DFT results

RuCoNiSi₆ (P3m1, No. 156) / PET-OMat-S (machine-learned potential) / elastic modulus C44 47.96 GPa
KIrMnAs₂ (I4̄m2, No. 119) / PET-OMat-S (machine-learned potential) / elastic modulus C44 18.45 GPa
LaZn₂B (P6₂22, No. 180) / SevenNet-l3i5 (machine-learned potential) / elastic modulus C44 6.89 GPa / VRH Poisson's ratio 0.448
LiPbAs (P4₂/mmc, No. 131) / PET-MAD-S 1.6 (machine-learned potential) / elastic modulus C44 3.54 GPa
InGaTe₃ (P6₃/mmc, No. 194) / DFT-PBE (remark: doubtful) / elastic modulus C44 12.02 GPa / VRH Poisson's ratio 0.418
Sn2S3Se (P3m1) / MACE-MPA-0+D3(BJ) (machine-learned potential) / elastic modulus C44 10.13 GPa / VRH Poisson's ratio 0.255
Cd₂ZnSeTe₂ (P3m1, No. 156) / PET-OMAD-S (machine-learned potential) / elastic modulus C44 13.86 GPa / VRH Poisson's ratio 0.344 / v_L (polycrystal) 3.426 km s⁻¹ / polycrystalline shear wave velocity 1.672 km s⁻¹ / Debye temperature Θ_D from the average sound velocity 179.8 K
BaSr₂Sn₃O₉ (P3̄m1, No. 164) / rigid-ion Morse (force field) / elastic modulus C44 92.20 GPa / VRH Poisson's ratio 0.251 / v_L (polycrystal) 6.490 km s⁻¹ / polycrystalline shear wave velocity 3.740 km s⁻¹ / Debye temperature Θ_D from the average sound velocity 517.2 K
AlNbC₂ (P3m1, No. 156) / PET-OMat-S (machine-learned potential) / elastic modulus C44 67.40 GPa
hexagonal potassium bismuthide (P6₃/mmc, No. 194) / DFT (LDA) / elastic modulus C44 5.42 GPa / VRH Poisson's ratio 0.280 / v_L (polycrystal) 2.795 km s⁻¹ / polycrystalline shear wave velocity 1.545 km s⁻¹ / Debye temperature Θ_D from the average sound velocity 149.1 K
BaHgAsF (P4/nmm, No. 129) / SevenNet-l3i5+D3(BJ) (machine-learned potential) / elastic modulus C44 16.77 GPa / VRH Poisson's ratio 0.331 / v_L (polycrystal) 3.109 km s⁻¹ / polycrystalline shear wave velocity 1.563 km s⁻¹ / Debye temperature Θ_D from the average sound velocity 183.5 K
Y₂Sc₅GaN₈ (P4/mmm, No. 123) / PET-MAD-S 1.6 (machine-learned potential) / elastic modulus C44 136.8 GPa / VRH Poisson's ratio 0.196 / v_L (polycrystal) 8.460 km s⁻¹ / polycrystalline shear wave velocity 5.203 km s⁻¹ / Debye temperature Θ_D from the average sound velocity 745.8 K
Ag2GaVTe4 (I-4) / PET-OMat-S (machine-learned potential) / elastic modulus C44 13.81 GPa
BaSrHfSnO₆ (P4/nmm, No. 129) / SevenNet-0 (machine-learned potential) / elastic modulus C44 81.64 GPa
Zr2Nb3N5 (P-6m2) / PET-OMat-S (machine-learned potential) / elastic modulus C44 144.8 GPa / VRH Poisson's ratio 0.243 / v_L (polycrystal) 8.050 km s⁻¹ / polycrystalline shear wave velocity 4.690 km s⁻¹ / Debye temperature Θ_D from the average sound velocity 684.7 K
LiAg₂In (Fm3̄m, No. 225), on the lattice of LiAg2Ge / DFT-PBEsol / elastic modulus C44 58.60 GPa / unscreened plasma energy averaged over polarisation directions 8.674 eV / direction-averaged ρλ 8.794 10⁻¹⁶ Ω m² / VRH Poisson's ratio 0.400
CsCl-type ScCu / rev-vdW-DF2 / elastic modulus C44 50.28 GPa / VRH Poisson's ratio 0.307 / v_L (polycrystal) 5.303 km s⁻¹ / polycrystalline shear wave velocity 2.797 km s⁻¹ / Debye temperature Θ_D from the average sound velocity 362.4 K
Bi₂AlGaO₆ (R3, No. 146) / MACE-MPA-0 (machine-learned potential) / elastic modulus C44 41.24 GPa / VRH Poisson's ratio 0.311 / v_L (polycrystal) 4.606 km s⁻¹ / polycrystalline shear wave velocity 2.411 km s⁻¹ / Debye temperature Θ_D from the average sound velocity 349.7 K
CrTiN₂ (P4/mmm, No. 123) / SevenNet-l3i5 (machine-learned potential) / elastic modulus C44 61.91 GPa / VRH Poisson's ratio 0.324 / v_L (polycrystal) 7.645 km s⁻¹ / polycrystalline shear wave velocity 3.903 km s⁻¹ / Debye temperature Θ_D from the average sound velocity 619.6 K
TiNiCuCd (P4mm, No. 99) / MACE-MPA-0 (machine-learned potential) / elastic modulus C44 51.17 GPa / VRH Poisson's ratio 0.328 / v_L (polycrystal) 4.480 km s⁻¹ / polycrystalline shear wave velocity 2.269 km s⁻¹ / Debye temperature Θ_D from the average sound velocity 306.5 K
In₂Ga₃PSb₄ (R3m, No. 160) / PET-MAD-S 1.6 (machine-learned potential) / elastic modulus C44 23.58 GPa / VRH Poisson's ratio 0.274 / calculated Vickers hardness (empirical relation) 3.817 GPa / v_L (polycrystal) 3.885 km s⁻¹ / polycrystalline shear wave velocity 2.169 km s⁻¹ / Debye temperature Θ_D from the average sound velocity 232.5 K
W (Im-3m) / DFT (LDA) / elastic modulus C44 151.3 GPa / VRH Poisson's ratio 0.295 / v_L (polycrystal) 5.264 km s⁻¹ / polycrystalline shear wave velocity 2.841 km s⁻¹ / Debye temperature Θ_D from the average sound velocity 379.8 K; vs measured: C44 152.7 GPa (single crystal, 293 K, ultrasonic), Poisson's ratio 0.28 (bcc), longitudinal speed of sound 5.32 km/s (bcc), transverse speed of sound 2.89 km/s (ultrasonic), Debye temperature 383 K (calorimetric, low-temperature limit)
CaY₂FeO₆ (R3̄, No. 148) / MACE-MPA-0 (machine-learned potential) / elastic modulus C44 19.36 GPa
HgCdSTe (P3m1, No. 156) / MACE-MPA-0 (machine-learned potential) / elastic modulus C44 11.07 GPa / VRH Poisson's ratio 0.348 / v_L (polycrystal) 3.003 km s⁻¹ / polycrystalline shear wave velocity 1.449 km s⁻¹ / Debye temperature Θ_D from the average sound velocity 152.8 K